Calculated properties

| crystal | space group | system | functional | remark | result |
|---|---|---|---|---|---|
| α-Si3N4 | P31c | Gd on Si's site, on the 6c site with 4 N neighbours at a mean 1.74 Å, in the growth that favours it most, with chemical potentials relative to the elements of -3.14 eV for Gd and -1.6 eV for Si | r²SCAN with HSE06 band edges | not converged with the cell's size; the guest's 4f shell is frozen; not checked against measurements | formation energy with Fermi level at valence band top (charge -2) 13.16 eV |
| Ga3AlP4 | P-43m | Mg on Al's site, an ordered alloy, in the growth that favours it most, with chemical potentials relative to the elements of -1.25 eV for Mg and -1.31 eV for Al | r²SCAN with HSE06 band edges + a hydrogenic model with r²SCAN's band mass | not checked against measurements | formation energy with Fermi level at valence band top (charge 0) 1.62 eV |
| MgZn7Se8 | F-43m | K on Mg's site, an ordered alloy, in the growth that favours it most, with chemical potentials relative to the elements of -2.18 eV for K and -2.81 eV for Mg | r²SCAN with HSE06 band edges + a polaron self-interaction correction | not converged with the cell's size; not checked against measurements | formation energy with Fermi level at valence band top (charge 0) 2.42 eV |
| rhombohedral Bi2Se3 | No. 166 | Rh at the Bi position (RhBi), at the chemical-potential limit giving the lowest formation energy, Δμ(Rh) = -0.63 eV, Δμ(Bi) = -0.39 eV (elemental references) | r²SCAN+rVV10 with HSE06 band edges | the defect may not keep this charge in a larger cell; not checked against measurements | formation energy with Fermi level at valence band top (charge +4) 1.95 eV; formation energy with Fermi level at valence band top (charge +3) 1.67 eV; formation energy with Fermi level at valence band top (charge +1) 1.26 eV |
| c-BP | - | Sr at the B position (SrB), at the chemical-potential limit giving the lowest formation energy, Δμ(Sr) = -1.94 eV, Δμ(B) = -0.44 eV (elemental references) | r²SCAN with HSE06 band edges | not converged with the cell's size; not checked against measurements | formation energy with Fermi level at valence band top (charge +1) 8.67 eV; formation energy with Fermi level at valence band top (charge 0) 9.18 eV; formation energy with Fermi level at valence band top (charge -1) 10.36 eV; formation energy with Fermi level in mid gap 9.18 eV |
| ZrSiO4 | I41/amd | Ir on Si's site, in the growth that favours it most, with chemical potentials relative to the elements of -0.66 eV for Ir and -7.11 eV for Si | r²SCAN with HSE06 band edges | not converged with the cell's size; not checked against measurements | formation energy with Fermi level at valence band top (charge +3) -0.62 eV; formation energy with Fermi level at valence band top (charge +2) -0.03 eV; formation energy with Fermi level at valence band top (charge +1) 1.35 eV; formation energy with Fermi level at valence band top (charge 0) 3.68 eV; formation energy with Fermi level at valence band top (charge -1) 7.55 eV; formation energy with Fermi level at valence band top (charge -2) 12.10 eV |
| monoclinic HfO2 | P21/c | interstitial Si, in the growth that favours it most, with chemical potentials relative to the elements of 0 eV for Si | r²SCAN with HSE06 band edges | a lower state may be missing; not checked against measurements | formation energy with Fermi level at valence band top (charge -1) 11.19 eV; formation energy with Fermi level at valence band top (charge -2) 15.54 eV |
| cubic CdS | No. 216 | Ba at the Cd position (BaCd), at the chemical-potential limit giving the lowest formation energy, Δμ(Ba) = -3.3 eV, Δμ(Cd) = 0 eV (elemental references) | r²SCAN with HSE06 band edges | not converged with the cell's size; not checked against measurements | formation energy with Fermi level at valence band top (charge +2) 1.21 eV; formation energy with Fermi level at valence band top (charge +1) 1.19 eV; formation energy with Fermi level at valence band top (charge 0) 1.30 eV; formation energy with Fermi level in mid gap 1.30 eV |
| gamma-InSe | No. 160 | Sn at the Se position (SnSe), Wyckoff site 3a, coordination number 3 with In ligands, mean distance 2.65 Å, optimal growth conditions for this dopant, elemental-referenced chemical potentials -0.15 eV (Sn) and -1.31 eV (Se) | r²SCAN+rVV10 with HSE06 band edges | not checked against measurements | formation energy with Fermi level at valence band top (charge +2) 1.64 eV; formation energy with Fermi level at valence band top (charge +1) 2.08 eV |
| Si2CN4 | Aea2 | W on Si's site, with chemical potentials relative to the elements of -1.76 eV for W and -2.98 eV for Si | r²SCAN with HSE06 band edges | the host itself is unstable; the chemical potentials are unsure; an unsure finite-size correction; not checked against measurements | formation energy with Fermi level at valence band top (charge -3) 17.64 eV; formation energy with Fermi level at valence band top (charge -4) 23.36 eV |
| YAG (Y3Al5O12) | Ia-3d | Gd on Y's site, in the growth that favours it most, with chemical potentials relative to the elements of -8.15 eV for Gd and -8.43 eV for Y | r²SCAN with HSE06 band edges | the defect may not keep this charge in a larger cell; the guest's 4f shell is frozen; not checked against measurements | formation energy with Fermi level at valence band top (charge -1) 6.48 eV |
| Ga7AlAs8 | F-43m | Re on Ga's site, an ordered alloy, on the 4a site with 4 As neighbours at a mean 2.46 Å, in the growth that favours it most, with chemical potentials relative to the elements of 0 eV for Re and -0.75 eV for Ga | r²SCAN with HSE06 band edges | not checked against measurements | formation energy with Fermi level at valence band top (charge +2) 2.03 eV; formation energy with Fermi level at valence band top (charge +1) 2.03 eV; formation energy with Fermi level at valence band top (charge 0) 2.36 eV; formation energy with Fermi level at valence band top (charge -1) 3.86 eV; formation energy with Fermi level in mid gap 2.36 eV |
| cristobalite-like GeSe2 | I-42d | I on Se's site, in the growth that favours it most, with chemical potentials relative to the elements of -1.06 eV for I and -0.42 eV for Se | r²SCAN+rVV10 with HSE06 band edges | not checked against measurements | formation energy with Fermi level at valence band top (charge +1) 0.46 eV; formation energy with Fermi level at valence band top (charge 0) 1.95 eV; formation energy with Fermi level at valence band top (charge -1) 3.25 eV; formation energy with Fermi level at valence band top (charge -2) 5.75 eV; formation energy with Fermi level at valence band top (charge -3) 8.00 eV; formation energy with Fermi level in mid gap 1.65 eV |
| trigonal LiNbO3 | - | Ag interstitial (Ag(i)), under the most favourable growth conditions for the dopant, Δμ_Ag = 0 eV relative to the elemental phase | r²SCAN with HSE06 band edges | a lower state may be missing; the guest may have taken a host atom's site; not checked against measurements | formation energy with Fermi level at valence band top (charge +3) -4.42 eV; formation energy with Fermi level at valence band top (charge +2) -2.67 eV; formation energy with Fermi level at valence band top (charge +1) -0.73 eV; formation energy with Fermi level in mid gap 1.78 eV |
| rutile F2Mg | No. 136 | vanadium at the Mg position, at the chemical-potential limit giving the lowest formation energy, Δμ(V) = 0 eV, Δμ(Mg) = -2.34 eV (elemental references) | r²SCAN with HSE06 band edges | the defect may not keep this charge in a larger cell; not checked against measurements | formation energy with Fermi level at valence band top (charge -1) 10.25 eV |
| hexagonal GeO2 | - | Cd at the Ge position (CdGe), at the chemical-potential limit giving the lowest formation energy, Δμ(Cd) = -1.98 eV, Δμ(Ge) = -3.08 eV (elemental references) | r²SCAN with HSE06 band edges + a polaron self-interaction correction | not converged with the cell's size; not checked against measurements | formation energy with Fermi level at valence band top (charge -1) 7.53 eV; formation energy with Fermi level in mid gap 4.79 eV |
| zinc-blende SZn | No. 216 | Mg at the Zn position (MgZn), at the chemical-potential limit giving the lowest formation energy, Δμ(Mg) = -1.39 eV, Δμ(Zn) = 0 eV (elemental references) | r²SCAN with HSE06 band edges | not checked against measurements | formation energy with Fermi level at valence band top (charge 0) 0.17 eV; formation energy with Fermi level in mid gap 0.17 eV |
| 2H-WSe2 | P63/mmc | interstitial Mn, with the pure elements as reservoirs | HSE06 | a lower state may be missing; a hybrid suits this metal reservoir poorly; not checked against measurements | formation energy with Fermi level at valence band top (charge +2) -0.18 eV |
| trigonal FOY | - | Fe at the Y position (FeY), chemical potentials referenced to the elemental phases | HSE06 | a hybrid suits this metal reservoir poorly; not checked against measurements | formation energy with Fermi level at valence band top (charge -1) 9.72 eV; formation energy with Fermi level at valence band top (charge -2) 15.64 eV |
| BiSbTe3 | No. 10 | Zr at the Sb position (ZrSb), ordered alloy, at the chemical-potential limit that minimizes the defect formation energy, μ_Zr = -2.74 eV and μ_Sb = 0 eV referenced to the elements | r²SCAN+rVV10 with HSE06 band edges + a hydrogenic model with r²SCAN's band mass | an unsure finite-size correction; not checked against measurements | formation energy with Fermi level at valence band top (charge 0) 0.79 eV |
| ordered Mg0.5Zn0.5Se | No. 115 | Hf at the Mg position (HfMg), ordered alloy, at the chemical-potential limit that minimizes the defect formation energy, μ_Hf = -1.33 eV and μ_Mg = -1.3 eV referenced to the elements | r²SCAN+rVV10 with HSE06 band edges | not checked against measurements | formation energy with Fermi level at valence band top (charge +2) -1.84 eV; formation energy with Fermi level at valence band top (charge +1) 0.15 eV; formation energy with Fermi level at valence band top (charge 0) 2.79 eV; formation energy with Fermi level at valence band top (charge -1) 5.87 eV; formation energy with Fermi level at valence band top (charge -2) 9.13 eV; formation energy with Fermi level in mid gap 1.10 eV |
| wurtzite BeO | - | Ag interstitial (Ag(i)), under the most favourable growth conditions for the dopant, Δμ_Ag = 0 eV relative to the elemental phase | r²SCAN with HSE06 band edges | a lower state may be missing; the guest may have taken a host atom's site; not checked against measurements | formation energy with Fermi level at valence band top (charge 0) 12.80 eV; formation energy with Fermi level at valence band top (charge -1) 20.05 eV |
| zircon-type HfO4Si | - | Se at the O position (SeO), chemical potentials referenced to the elemental phases | HSE06 | not checked against measurements | formation energy with Fermi level at valence band top (charge -2) 19.09 eV |
| BN | F-43m | Se on N's site, in the growth that favours it most, with chemical potentials relative to the elements of -0.11 eV for Se and -2.26 eV for N | r²SCAN with HSE06 band edges | not converged with the cell's size; not checked against measurements | formation energy with Fermi level at valence band top (charge +1) 4.28 eV; formation energy with Fermi level in mid gap 7.17 eV |
| ZrO2 | P42/nmc | Er on Zr's site, with the pure elements as reservoirs | HSE06 | a hybrid suits this metal reservoir poorly; the guest's 4f shell is frozen; not checked against measurements | formation energy with Fermi level at valence band top (charge +1) 0.59 eV |
| ordered ZnSe0.25S0.75 | No. 215 | Sc at the Zn position (ScZn), ordered alloy, at the chemical-potential limit that minimizes the defect formation energy, μ_Sc = -2.56 eV and μ_Zn = 0 eV referenced to the elements | r²SCAN with HSE06 band edges + a polaron self-interaction correction | not checked against measurements | formation energy with Fermi level at valence band top (charge 0) 1.74 eV |
| rhombohedral Sb2Te3 | R-3m | Ag on Sb's site, in the growth that favours it most, with chemical potentials relative to the elements of -0.12 eV for Ag and -0.33 eV for Sb | r²SCAN+rVV10 with HSE06 band edges | an unsure finite-size correction; not checked against measurements | formation energy with Fermi level at valence band top (charge -2) 0.15 eV; formation energy with Fermi level in mid gap -0.29 eV |
| CuAu-ordered Ga0.5Al0.5As | No. 115 | Ce at the Al position (CeAl), ordered alloy, at the chemical-potential limit that minimizes the defect formation energy, μ_Ce = -3.54 eV and μ_Al = -1.25 eV referenced to the elements | r²SCAN with HSE06 band edges | not checked against measurements | formation energy with Fermi level at valence band top (charge +1) 2.55 eV; formation energy with Fermi level at valence band top (charge 0) 2.82 eV; formation energy with Fermi level at valence band top (charge -1) 4.98 eV; formation energy with Fermi level at valence band top (charge -2) 7.42 eV; formation energy with Fermi level in mid gap 2.82 eV |
| alpha-Ge | - | Li substitutional (LiGe), at the chemical-potential limit giving the lowest formation energy, Δμ(Li) = -0.6 eV, Δμ(Ge) = 0 eV (elemental references) | r²SCAN with HSE06 band edges | an unsure finite-size correction; not checked against measurements | formation energy with Fermi level at valence band top (charge -2) 3.13 eV; formation energy with Fermi level at valence band top (charge -3) 3.69 eV; formation energy with Fermi level in mid gap 2.37 eV |
| α-As2Te3 | No. 12 | C interstitial (C(i)), under the most favourable growth conditions for the dopant, Δμ_C = 0 eV relative to the elemental phase | r²SCAN+rVV10 with HSE06 band edges | a lower state may be missing; not checked against measurements | formation energy with Fermi level at valence band top (charge -1) 3.96 eV; formation energy with Fermi level at valence band top (charge -2) 4.32 eV |
| TeZn | No. 216 | Sc at the Zn position (ScZn), at the chemical-potential limit giving the lowest formation energy, Δμ(Sc) = -2.03 eV, Δμ(Zn) = -0.01 eV (elemental references) | r²SCAN+rVV10 with HSE06 band edges + a polaron self-interaction correction | not checked against measurements | formation energy with Fermi level at valence band top (charge 0) 1.79 eV |
| normal spinel Al2MgO4 | - | Ta interstitial (Ta(i)), chemical potentials referenced to the elemental phases | HSE06 | a lower state may be missing; an unsure finite-size correction; a hybrid suits this metal reservoir poorly; not checked against measurements | formation energy with Fermi level at valence band top (charge +5) -10.74 eV |